Calculated properties

| compound | symmetry | system | theory | remark | result |
|---|---|---|---|---|---|
| N on O's site in amorphous Ga-Zn oxide (Ga:Zn = 5:1) | - | at an O site originally bonded to Ga at 1.85 Å, Ga at 1.85 Å, Ga at 1.89 Å | HSE06 (relaxed in HSE06) | a learned potential made the glass; not checked against measurements, and a related check on crystals missed; one site in one model | O vacancy filling energy relative to ½N2 (q = 0 empty, q = -1 filled, E_F at the CBM, negative if exothermic) -0.88 eV; O vacancy filling energy relative to ½N2 (q = +2 empty, q = -1 filled, E_F at the CBM, negative if exothermic) -1.26 eV |
| dissociative electron capture by gaseous Ir(O2CH)3 to form the Ir(O2CH)2⁻ anion and neutral O2CH | - | - | PBE0-D3(BJ)//ωB97X-D3(BJ) | not checked against measurements; a ground state's spin is unsure | thermochemical threshold E_th(0 K) 1.84 eV |
| aqueous cleavage of the Si-C bond of Si(OH)3-C≡CH (a cluster model of a low-k film, as made or after a plasma) by HF2⁻ | - | 3 added explicit waters, c(etchant) = 1 mol/L, along the associative path | r2SCAN-D4/SMD//B3LYP-D4 | this method missed its lab check | G_rel of the reactant complex (RC) at 25 °C, with the infinitely separated reactants set to zero -2.0 kJ/mol; relative Gibbs energy of TS1 (Si-F formation, 25 °C, separated reactants taken as zero) 46.3 kJ/mol; free energy of intermediate 1 (adduct) at 25 °C with respect to the separated reactants 23.4 kJ/mol; Gibbs energy of the second transition state relative to the separated reactants (Si-C breaks, 25 °C) 51.7 kJ/mol; G(INT2) − G(separated reactants) at 25 °C (bond broken, new group on the center) 16.7 kJ/mol; Gibbs free energy of TS3 (2 H transfers) relative to the separated reactants at 25 °C 20.1 kJ/mol |
| adsorbed CH on Co(0001) | - | - | rev-vdW-DF2 | - | net Bader charge of the adsorbate -0.51 e; ΔΦ_ads at an area of 0.85 nm² per adsorbate -0.17 eV; highest-frequency harmonic mode of the adsorbate 2968 1/cm |
| Hf0.5Zr0.5O2:Sn (Pca2₁, Sn on 6.25% of cation sites) | - | film orientation (001), -2% biaxial strain, Hf15Zr15Sn2O64 simulation cell, one quasi-random structure | r2SCAN+rVV10 | not checked against measurements | ⟨ε^S⟩, static relative permittivity 21.0; out-of-plane static dielectric constant at fixed strain 22.9; ⟨ε_∞⟩ 4.89; static k value along the long a-axis at fixed strain 18.5; constant-strain static dielectric constant, b-axis component 21.8; static dielectric constant parallel to the polarization axis c at constant strain 22.9 |
| GaAs (F-43m) with Ge replacing 1.56% of the As atoms (3.4×10²⁰ cm⁻³) | - | periodically doped with neutral impurities, r2SCAN cell parameters from before doping, excluding SOC | LAK on r2SCAN geometries | not checked against measurements | Fermi-surface band velocity as a fraction of the undoped band's, corrected for folding by the dopant superlattice 0.96; unfolded spectral weight at the Fermi wave vector k_F 86 %; Ge contribution to the band at the Fermi level 6.0 %; site-projected band weight at the Fermi surface (replaced atom, before doping) 1.1 % |
| amorphous indium zinc oxide with an atomic In:Zn ratio of 5:1 | - | In atom (bonded to 6 O at 2.12 to 2.31 Å), non-defective cell, melt-quench realization 2 | r2SCAN | such values missed their lab check, which had only other elements; a learned potential made the glass | ¹¹⁵In quadrupolar coupling constant C_Q -95 MHz; electric-field-gradient (EFG) asymmetry η 0.58 |
| adsorbed CCHCHCC on Ir(211) | - | - | rev-vdW-DF2 | this method missed its lab check | reaction energy of formation from gaseous CH4 and gaseous H2 5.03 eV |
| C2H4_ad → 2 CH2_ad on Ru(10-11) | - | - | optB88-vdW//rev-vdW-DF2 | the same calculation in rev-vdW-DF2 missed its lab check | reaction barrier measured from the adsorbed reactant 0.84 eV; transition-state energy relative to the gas-phase reactant -0.67 eV |
| Ti_Hf in the Ti3AlC(001)–m-HfO2(001)–Ti3AlC(001) capacitor stack | - | 3.0 Å from the electrode's outer plane at interface 1, at a site bonded to 6 O, 7.5×10¹³ per cm² | LAK | one site in one model; not checked against measurements | formation energy at the electrode's Fermi level (against hcp Ti and hcp Hf) 0.73 eV |
| Si substituting for Co at the coincidence interface of Si-terminated CoSi2(111) with N-terminated WC-type TaN(0001) | - | most stable site, one antisite atom per 0.86 nm², matched at 7:12 surface cells, rotated by 10.9°, TaN strained by -2.2% and -2.2% | r2SCAN | an idealized interface, with no sites tried inside the TaN; a lower structure may exist; the clean interface may be only metastable | shortest Si-N bond length at the antisite atom 1.81 Å; nearest-neighbour Si-Si distance of the antisite atom 2.42 Å; Bader atomic charge, Si antisite atom 1.23 e; Hirshfeld magnetic moment of the Si antisite 0.00 μ_B; Voronoi atomic volume of the antisite Si atom 11.2 Å^3 |
| bond scission of adsorbed SiH3CH3 that gives CH3* and SiH3* on the Si-terminated (111) surface of CoSi2 | - | - | harmonic transition-state theory on r2SCAN+rVV10//rev-vdW-DF2 | the same calculation in rev-vdW-DF2 missed its lab check on barriers | log10 of the forward rate coefficient in s⁻¹ at 200 °C -5.6; log10 of the forward rate coefficient in s⁻¹ at 300 °C -2.6; log10 of the forward rate coefficient in s⁻¹ at 400 °C -0.5; log10 of the reverse rate constant in s⁻¹ at 300 °C, per site at unit coverages -9.9; log10 of the reactive sticking coefficient at 300 °C -15.2 |
| H/Ge(110) at a coverage of one H on every top-layer Ge atom | - | etch step (*Ge)(*GeH)2GeH + HBr(g) → (*Ge)(*GeH)GeHBr + *GeH2 (HBr breaking the Ge-Ge chain bond), 1.36 nm² supercell | HSE06-D3(BJ)//r2SCAN+rVV10 with a ωB97M-V cluster correction | not checked against measurements | adsorption energy ΔE_ads of the unreacted species (more negative = more strongly bound) -0.16 eV; ΔE (separated reactants → product) 0.18 eV |
| MoSi2 | I4/mmm, #139 | rhenium dopant on a silicon site | PBEsol | not checked against measurements | relative formation energy of Re (most stable site = 0) under extreme Mo-rich conditions, at which a native defect forms at no energy cost 0.13 eV; relative formation energy of Re (most stable site = 0) under extreme Si-rich conditions, at which a native defect forms at no energy cost 8.76 eV; defect formation energy relative to the lowest-energy Re site, with chemical potentials halfway between their extremes 4.44 eV |
| gaseous RuOF3⁻ | - | singlet, anion of: trifluorooxoruthenium | ωB97M-V//ωB97X-D3(BJ) | a ground state's spin is unsure | singlet–triplet splitting ΔE_ST (triplet minus singlet, no ZPE) 0.27 eV; quintet energy relative to the singlet without ZPE or thermal corrections 0.46 eV |
| freestanding (-101)-oriented monoclinic ZrO2 (P21/c) thin film with a thickness of 8 cation layers | - | O → NH substitution, 3 per 35 Å² on each side | r2SCAN+rVV10 | not checked against measurements | average cation Bader charge in cation layer 1 from the surface (averaged over both surfaces) 2.55 e; average cation Bader charge in cation layer 2 from the surface (averaged over both surfaces) 2.60 e; average cation Bader charge in cation layer 3 from the surface (averaged over both surfaces) 2.65 e; average cation Bader charge in cation layer 4 from the surface (averaged over both surfaces) 2.68 e |